Calculated properties

formula  space group  system  method  result
BaCu3Ge2  P6/mmm  -  r2SCAN  shear modulus 27 GPa; Young's modulus 73 GPa
Pd4Cu3Al2  P-3m1  (0001) surface  r2SCAN  surface energy 1.7 J/m²
BaSr3Mn4O12  P-6m2  -  r2SCAN+U  largest atomic moment 2.54 μB; magnetisation 0.00 T; lead of parallel spins over the best other order -67 meV per magnetic atom
Au2O4Sr  I41/a  -  r2SCAN+U  formation energy -1.3 eV per atom
Ba5In4S7Te4  Imm2  -  AMSET without the carriers' screening of phonons (r2SCAN's bands fitted to HSE06's, with spin-orbit coupling)  mobility of holes at 900 K by AMSET 2 cm²/(V s); peak power factor with holes at 900 K by AMSET 1.1 μW/(cm K²); Seebeck coefficient with 10¹⁹ holes per cm³ at 900 K by AMSET 388 μV/K; peak figure of merit with holes at 900 K for an assumed lattice 0.10; mobility of holes at 900 K by AMSET along the second-best axis 2 cm²/(V s); rate at which polar phonons scatter holes in the pure crystal at 900 K 718.5 per ps
Sn2Te3  P-3m1  -  rev-vdW-DF2  magnetic moment 0.0 μB per atom
In4PdSr  Cmcm  -  phonons alone in r2SCAN, at 300 K  mean free path of electrons at 300 K in r2SCAN, with any correction for spin-orbit coupling 8.9 nm; phonon-limited resistivity at 300 K in r2SCAN, with any correction for spin-orbit coupling 20.20 μΩ cm
CuKSn2  Cmcm  -  r2SCAN  plasma energy in r2SCAN 3.59 eV; resistivity at 300 K of a square wire 8 nm wide in r2SCAN 48.6 μΩ cm; phonon-limited resistivity at 77 K by Ziman's formula in r2SCAN 7.32 μΩ cm; Drude lifetime of the electrons at 300 K in r2SCAN 11.1 fs; rise of the phonon-limited resistivity with temperature at 300 K in r2SCAN 0.343 % per K; ratio of the highest to the lowest resistivity by direction in r2SCAN 4.72
LaN3Ta  P21/c  -  DD-r2SCANH with spin-orbit coupling  theoretical band gap 1.3 eV
Al5ScTi2  I4/mmm  -  r2SCAN  volume 17 Å³ per atom
CdGaSbTe  R3m  gap: HSE06, wavelength: 589, thickness: 500  r2SCAN with independent particles and HSE06's gap  spread of the onset of absorption between polarisations 0.26 eV; absorption coefficient at 589 nm 10.98 per μm; limiting solar efficiency of a film 500 nm thick 17.4 %; electronic permittivity by independent particles 11.26
Ni5Sc6  Immm  -  phonons alone in r2SCAN, at 300 K  mean free path of electrons at 300 K in r2SCAN, with any correction for spin-orbit coupling 5.7 nm; phonon-limited resistivity at 300 K in r2SCAN, with any correction for spin-orbit coupling 29.91 μΩ cm